Computed values

## aqueous deprotonation reaction [Sc(C₆H₄O₂)(H₂O)₄]⁺ → [Sc(C₆H₄O₂)(OH)(H₂O)₃] + H⁺, ligand, in any protonation state: catecholate
LC-ωPBE-D3(BJ)/SMD//B3LYP-D4 with no outer waters and a literature proton hydration energy results
remark: the same calculation in ωB97M-V/SMD missed its lab check; the method's mean absolute error on like measurements is 4.1 log units
acid ionization constant (pK_a) at 25 °C: 7.3

## [Ni(CH₂N₅)₂(H₂O)₄] = [Ni(CH₂N₅)₂(OH)(H₂O)₃]⁻ + H⁺ in aqueous solution, ligand, in any protonation state: 5-aminotetrazolate
r²SCAN-D4/SMD//B3LYP-D4 with no outer waters and a literature proton hydration energy results
remark: the same calculation in ωB97M-V/SMD missed its lab check; the method's mean absolute error on like measurements is 4.0 log units; a species may have a lower form
acid ionization constant (pK_a) at 25 °C: 14.1

## [Au(C₂HO₄)(H₂O)] = [Au(C₂O₄)(H₂O)]⁻ + H⁺ in aqueous solution, ligand, in any protonation state: oxalate
ωB97M-V/C-PCM//B3LYP-D4 with no outer waters and a literature proton hydration energy results
remark: the same calculation in ωB97M-V/SMD missed its lab check
acid ionization constant (pK_a) at 25 °C: 4.8

## H⁺ release from [Y(NO₃)(H₂O)₇]²⁺ yielding [Y(NO₃)(OH)(H₂O)₅]⁺ + H₂O in water, ligand, in any protonation state: nitrate
ωB97M-V/SMD//B3LYP-D4 with 12 explicit outer waters results
remark: this method missed its lab check; the method's mean absolute error on like measurements is 1.6 log units
acid ionization constant (pK_a) at 25 °C: 8.3
Δ_rG° at 25 °C: 47.5 kJ mol⁻¹

## ionization equilibrium [Ba(C₂H₄NO₂)(H₂O)₈]⁺ ⇌ H⁺ + [Ba(C₂H₄NO₂)(OH)(H₂O)₆] + H₂O in aqueous media, ligand, in any protonation state: glycinate
PBE0-D3(BJ)/SMD//B3LYP-D4 with no outer waters and a literature proton hydration energy results
remark: the same calculation in ωB97M-V/SMD missed its lab check; the method's mean absolute error on like measurements is 4.1 log units
acid ionization constant (pK_a) at 25 °C: 18.2

## aqueous deprotonation reaction [Ba(NO₃)(H₂O)₈]⁺ → [Ba(NO₃)(OH)(H₂O)₇] + H⁺, ligand, in any protonation state: nitrate
ωB97M-V/SMD//B3LYP-D4 with no outer waters and a literature proton hydration energy results
remark: this method missed its lab check; the method's mean absolute error on like measurements is 4.1 log units
acid ionization constant (pK_a) at 25 °C: 17.8
Δ_rG° at 25 °C: 101.3 kJ mol⁻¹

## deprotonation of aqueous [Cd(C₄H₄O₆)(H₂O)₅] to give [Cd(C₄H₄O₆)(OH)(H₂O)₂]⁻, 2 H₂O and H⁺, ligand, in any protonation state: L-tartrate
ωB97M-V/SMD//B3LYP-D4 with 12 explicit outer waters results
remark: this method missed its lab check; the method's mean absolute error on like measurements is 1.6 log units
acid ionization constant (pK_a) at 25 °C: 9.3
Δ_rG° at 25 °C: 53.0 kJ mol⁻¹

## H⁺ release from [Mn(C₂H₈N₂)(H₂O)₄]²⁺ yielding [Mn(C₂H₈N₂)(OH)(H₂O)₂]⁺ + H₂O in water, ligand, in any protonation state: ethylenediamine
ωB97M-V/C-PCM//B3LYP-D4 with no outer waters and a literature proton hydration energy results
remark: the same calculation in ωB97M-V/SMD missed its lab check
acid ionization constant (pK_a) at 25 °C: 10.2